With CCSD(T)//ωB97X-D3(BJ), we obtain for the gas-phase dissociative electron attachment e⁻ + SiMe2(OtBu) → SiMe(OtBu)⁻ + CH3 (remark: not checked against measurements) a thermochemical threshold energy at 0 K of 2.09 eV.
With ωB97M-V//ωB97X-D3(BJ), we obtain for the gas-phase dissociative ionization e⁻ + SeMe(OSiMe3) → Se(OSiMe3) + CH3⁺ + 2 e⁻ (remark: not checked against measurements) a thermochemical threshold energy at 0 K of 12.29 eV.
Calculations on the gas-phase ion-pair formation e⁻ + Sn(dmae)2 → Sn(dmae)⁺ + dmae⁻ + e⁻ (dmae: 2-dimethylaminoethoxo) with ωB97M-V//ωB97X-D3(BJ) (remark: not checked against measurements) yield a thermochemical threshold energy at 0 K of 7.74 eV.
With r2SCAN-D4//ωB97X-D3(BJ), we obtain for the gas-phase dissociative ionization e⁻ + Co(NH2)(cod) → Co(cod) + NH2⁺ + 2 e⁻ (cod: 1,5-cyclooctadiene) (remark: not checked against measurements) a thermochemical threshold energy at 0 K of 14.13 eV.
Calculations on the OAc⁻ + Cr(OAc)$_2$ fragmentation channel in DEA to gaseous Cr(OAc)$_3$ with r2SCAN-D4//ωB97X-D3(BJ) (remark: not checked against measurements) yield a thermochemical threshold energy at 0 K of 0.83 eV.
Calculations on the gas-phase dissociative electron attachment e⁻ + AsH(OiPr)2 → As(OiPr)2⁻ + H with B2GP-PLYP-D3(BJ)//ωB97X-D3(BJ) (remark: not checked against measurements) yield a thermochemical threshold energy at 0 K of 1.87 eV.
Calculations on the gas-phase dissociative electron attachment e⁻ + Ru(NH2)(hfac)(CO)2 → Ru(NH2)(CO)2⁻ + hfac (hfac: hexafluoroacetylacetonato) with ωB97M-V//ωB97X-D3(BJ) (remark: not checked against measurements) yield a thermochemical threshold energy at 0 K of 1.75 eV.
Calculations on the gas-phase ion-pair formation e⁻ + MoCl5(thf) → MoCl4(thf)⁺ + Cl⁻ + e⁻ (thf: tetrahydrofuran) with PBE0-D3(BJ)//ωB97X-D3(BJ) (remark: not checked against measurements) yield a thermochemical threshold energy at 0 K of 6.26 eV.
With ωB97M-V//ωB97X-D3(BJ), we obtain for the gas-phase dissociative ionization e⁻ + HfH(NMe2)3 → HfH(NMe2)2 + NMe2⁺ (rearranged) + 2 e⁻ (remark: not checked against measurements) a thermochemical threshold energy at 0 K of 10.08 eV.
With PBE0-D3(BJ)//ωB97X-D3(BJ), we obtain for the gas-phase dissociative ionization e⁻ + SbCl2(NEtMe) → SbCl(NEtMe)⁺ + Cl + 2 e⁻ (remark: not checked against measurements) a thermochemical threshold energy at 0 K of 10.17 eV.
Calculations on the gas-phase dissociative ionization e⁻ + SnMe3(iPr) → SnMe2(iPr) + CH3⁺ + 2 e⁻ with CCSD(T)//ωB97X-D3(BJ) (remark: not checked against measurements) yield a thermochemical threshold energy at 0 K of 12.80 eV.
Calculations on the gas-phase dissociative electron attachment e⁻ + YH(tBu)2 → YH(tBu)⁻ (rearranged) + tBu with ωB97M-V//ωB97X-D3(BJ) (remark: not checked against measurements) yield a thermochemical threshold energy at 0 K of 1.76 eV.